Calculated properties

Crystal & Case & Functional & Remark & Negative of the energy of occupied level 1 relative to vacuum, counted from the highest, degenerate levels grouped [eV] & Negative of the energy of occupied level 2 relative to vacuum, counted from the highest, degenerate levels grouped [eV] & Negative of the energy of occupied level 3 relative to vacuum, counted from the highest, degenerate levels grouped [eV] & Negative of the energy of occupied level 4 relative to vacuum, counted from the highest, degenerate levels grouped [eV] & Negative of the energy of occupied level 5 relative to vacuum, counted from the highest, degenerate levels grouped [eV] & Negative of the energy of occupied level 6 relative to vacuum, counted from the highest, degenerate levels grouped [eV] \\
\hline
gaseous P(NH2) & name: amidophosphorus & G0W0@ωB97X-D3(BJ)//ωB97X-D3(BJ) & not checked against measurements; a ground state's spin is unsure & 7.8 & 9.2 & 11.1 & 12.3 & 12.3 & 13.7 \\
gaseous Cr(CO)5(SMe2) & name: pentacarbonyl(dimethyl sulfide)chromium & G0W0@ωB97X-D3(BJ)//ωB97X-D3(BJ) & not checked against measurements & 7.4 & 7.7 & 10.2 & 12.4 & 13.6 & 13.6 \\